Computed values

Crystal	Space group	Case	Functional	Remark	Result
HfZrO4 (hafnium zirconium oxide)	Pc	nearest-neighbor W_Hf–N_O pair, polar orthorhombic phase, Hf and Zr in alternate (001) planes, charge +1, at a 3-fold site of O, C1 symmetry, atom: the defect's N, with 1 W, 1 Hf, 1 Zr and 6 O as neighbours	r²SCAN	-	on-site force constant (stiffest axis, with all other atoms held) 45.5 eV/Å²; on-site force constant (middle axis, with all other atoms held) 9.58 eV/Å²; on-site force constant (softest axis, with all other atoms held) 7.57 eV/Å²
monoclinic HfO2	P21/c	interstitial H next to interstitial N, charge +2, C1 symmetry, atom: the defect's H, with 1 N and 2 Hf as neighbours	r²SCAN	the structure may be metastable in r2SCAN	on-site force constant (stiffest axis, with all other atoms held) 36.4 eV/Å²; on-site force constant (middle axis, with all other atoms held) 6.77 eV/Å²; on-site force constant (softest axis, with all other atoms held) 5.98 eV/Å²; harmonic zero-point energy with H less that with D 101 meV
4H-SiC	P6_3mc	nearest-neighbor F_i–Al_Si pair, 4H polytype, charge 0, Cs symmetry, atom: the defect's Al, with 1 F, 4 C and 3 Si as neighbours	r²SCAN	-	on-site force constant (stiffest axis, with all other atoms held) 25.1 eV/Å²; on-site force constant (middle axis, with all other atoms held) 24.3 eV/Å²; on-site force constant (softest axis, with all other atoms held) 19.3 eV/Å²
diamond cubic Si	Fd-3m	nearest-neighbor S_Si–N_Si pair, charge +1, C3v symmetry, atom: the defect's N, with 3 Si as neighbours	r²SCAN	-	on-site force constant (stiffest axis, with all other atoms held) 19.6 eV/Å²; on-site force constant (middle axis, with all other atoms held) 19.2 eV/Å²; on-site force constant (softest axis, with all other atoms held) 6.29 eV/Å²
HfSiO4	I41/amd	N on O's site next to interstitial H, charge +2, C1 symmetry, atom: the defect's N, with 1 H, 1 O, 1 Si and 1 Hf as neighbours	r²SCAN	-	on-site force constant (stiffest axis, with all other atoms held) 48.8 eV/Å²; on-site force constant (middle axis, with all other atoms held) 31.3 eV/Å²; on-site force constant (softest axis, with all other atoms held) 20.4 eV/Å²
α-quartz SiO2	-	nearest-neighbor H_i–N_O pair, charge 0, C1 symmetry, atom: the defect's H, with 1 N as neighbours	r²SCAN	-	on-site force constant (stiffest axis, with all other atoms held) 42.4 eV/Å²; on-site force constant (middle axis, with all other atoms held) 4.87 eV/Å²; on-site force constant (softest axis, with all other atoms held) 0.58 eV/Å²; harmonic zero-point energy with H less that with D 86 meV
alpha-Al2O3	R-3c	nearest-neighbor H_i–C_O pair, charge +3, C1 symmetry, atom: the defect's H, with 1 C and 1 Al as neighbours	r²SCAN	-	on-site force constant (stiffest axis, with all other atoms held) 38.2 eV/Å²; on-site force constant (middle axis, with all other atoms held) 8.93 eV/Å²; on-site force constant (softest axis, with all other atoms held) 5.49 eV/Å²; harmonic zero-point energy with H less that with D 105 meV
m-ZrO2	-	nearest-neighbor Ta_Zr–C_O pair, charge -1, at a 4-fold site of O, C1 symmetry, atom: the defect's C, with 1 Ta, 3 Zr and 3 O as neighbours	r²SCAN	-	on-site force constant (stiffest axis, with all other atoms held) 30.5 eV/Å²; on-site force constant (middle axis, with all other atoms held) 17.0 eV/Å²; on-site force constant (softest axis, with all other atoms held) 14.6 eV/Å²
β-Si3N4	P63/m	C on Si's site next to Hf on Si's site, charge -3, C1 symmetry, atom: the defect's C, with 2 N and 1 Si as neighbours	r²SCAN	the defect has a further local mode, which wasn't calculated	on-site force constant (stiffest axis, with all other atoms held) 48.1 eV/Å²; on-site force constant (middle axis, with all other atoms held) 39.3 eV/Å²; on-site force constant (softest axis, with all other atoms held) 8.90 eV/Å²
wurtzite ZnO	P6_3mc	nearest-neighbor H_i–V_Zn pair, charge -1, Cs symmetry, atom: the defect's H, with 1 O as neighbours	r²SCAN	further local modes may be missing	on-site force constant (stiffest axis, with all other atoms held) 42.3 eV/Å²; on-site force constant (middle axis, with all other atoms held) 2.66 eV/Å²; on-site force constant (softest axis, with all other atoms held) 2.63 eV/Å²; harmonic zero-point energy with H less that with D 89 meV
ZB GaAs	-	nearest-neighbor H_i–Si_Ga pair, charge 0, C3v symmetry, atom: the defect's Si, with 1 H and 4 As as neighbours	r²SCAN	-	on-site force constant (stiffest axis, with all other atoms held) 14.2 eV/Å²; on-site force constant (middle axis, with all other atoms held) 14.1 eV/Å²; on-site force constant (softest axis, with all other atoms held) 14.1 eV/Å²
molybdenite (MoS2)	P6_3/mmc	nearest-neighbor H_i–Nb_Mo pair, 2H polytype, at the measured lattice, charge 0, Cs symmetry, atom: the defect's H, with 1 S as neighbours	r²SCAN	the structure may be metastable in r2SCAN	on-site force constant (stiffest axis, with all other atoms held) 22.3 eV/Å²; on-site force constant (middle axis, with all other atoms held) 0.93 eV/Å²; on-site force constant (softest axis, with all other atoms held) 0.70 eV/Å²; harmonic zero-point energy with H less that with D 60 meV
hexagonal BN	-	H_i, at the measured lattice, charge +1, C3v symmetry, atom: the defect's H, with 1 N as neighbours	r²SCAN	-	on-site force constant (stiffest axis, with all other atoms held) 35.2 eV/Å²; on-site force constant (middle axis, with all other atoms held) 3.67 eV/Å²; on-site force constant (softest axis, with all other atoms held) 3.65 eV/Å²; harmonic zero-point energy with H less that with D 89 meV
MgO	Fm-3m	B on Mg's site next to F on O's site, charge +1, Cs symmetry, atom: the defect's F, with 5 Mg as neighbours	r²SCAN	-	on-site force constant (stiffest axis, with all other atoms held) 9.24 eV/Å²; on-site force constant (middle axis, with all other atoms held) 5.77 eV/Å²; on-site force constant (softest axis, with all other atoms held) 5.62 eV/Å²
diamond-cubic Ge	-	nearest-neighbor H_i–H_i pair, at the measured lattice, charge 0, Cs symmetry, atom: one of the defect's two H, with 1 H as neighbours	r²SCAN	the cell may be too small	on-site force constant (stiffest axis, with all other atoms held) 31.2 eV/Å²; on-site force constant (middle axis, with all other atoms held) 1.18 eV/Å²; on-site force constant (softest axis, with all other atoms held) 0.74 eV/Å²; harmonic zero-point energy with H less that with D 56 meV
beta-Ga2O3	-	nearest-neighbor H_i–Ca_Ga pair, charge 0, at a 6-fold site of Ga, C1 symmetry, atom: the defect's H, with 1 O as neighbours	r²SCAN	-	on-site force constant (stiffest axis, with all other atoms held) 29.9 eV/Å²; on-site force constant (middle axis, with all other atoms held) 6.21 eV/Å²; on-site force constant (softest axis, with all other atoms held) 3.09 eV/Å²; harmonic zero-point energy with H less that with D 89 meV
wurtzite GaN	P6_3mc	B_Ga, charge 0, C3v symmetry, atom: the defect's B, with 4 N as neighbours	r²SCAN	-	on-site force constant (stiffest axis, with all other atoms held) 16.0 eV/Å²; on-site force constant (middle axis, with all other atoms held) 15.4 eV/Å²; on-site force constant (softest axis, with all other atoms held) 15.1 eV/Å²
InGaZnO4	P2/m	Al on Ga's site next to interstitial O, Ga and Zn ordered in rows, charge +1, C1 but nearly Cs symmetry, atom: the defect's Al, with 5 O as neighbours	r²SCAN	a nearby empty level may soften the modes too much	on-site force constant (stiffest axis, with all other atoms held) 24.5 eV/Å²; on-site force constant (middle axis, with all other atoms held) 23.9 eV/Å²; on-site force constant (softest axis, with all other atoms held) 20.4 eV/Å²